With HSE06, we obtain for the (11-20) surface plane of cobalt metastannate (CoSnO3) (R3c) (O termination above O and O, from the bulk band edges) an electron affinity of 5.26 eV. Calculations on the (010) surface plane of Ga2PdSc (Cmcm) (Pd termination above 2 Ga) with r2SCAN yield a change in distance of the outermost Pd atoms from the slab midplane on relaxation of -0.25 angstrom.